[r2SCAN+rVV10] Br6 Mo1 (space group No. 148), under 8 GPa pressure (remark: without LO-TO splitting): highest optical phonon frequency at Γ = 261 cm-1
[ωB97X] Ga2 In1 N3 (space group No. 156), (0001) biaxial strain, ε = +2.4%: calculated band gap = 6.11 eV
[PBEsol] Cu2 Nb1 (space group No. 139) (remark: without LO-TO splitting): highest optical phonon frequency at Γ = 230 cm-1
[vdW-DF2] Br1 I1 Pb1 (space group No. 11), biaxially strained by +2% in the (100) plane, cell otherwise fixed: calculated minimum direct band gap = 2.466 eV
[r2SCAN] half-Heusler TiRhSb: electron band mass = 0.65 m₀
[r2SCAN] Li3 Nb1 S3 Te1 (space group No. 160), biaxially strained by +2% in the (0001) plane, cell otherwise fixed (remark: without LO-TO splitting): highest optical phonon frequency at Γ = 471 cm-1
[PET-OMat-S (machine-learned potential)] stannite Cu2HgSiTe4, under uniaxial strain of -0.8% in the [100] direction (remark: without LO-TO splitting): highest optical phonon frequency at Γ = 335 cm-1
[r2SCAN] Mo1 N1 Ta1 (space group No. 129): ΔHf = -0.88 eV/atom
[GAM] As1 Ca2 N1 Sr1 (space group No. 123): ΔHf = -0.53 eV/atom
[r2SCAN] Cu1 Ga2 Sc1 (space group No. 166): 300 K lattice-scattering resistivity in the basal plane = 17.25 μΩ cm, ρph(300 K) along c = 23.33 μΩ cm, dimensionless electron–phonon coupling λel-ph = 0.414, electron mean free path at 300 K = 7.412 nm
[HSE06] Pd1 Pt1 Si4 (space group No. 123): K0 = 153 GPa
[vdW-DF-cx] cubic spinel cadmium indium oxide (remark: without LO-TO splitting): highest optical phonon frequency at Γ = 584 cm-1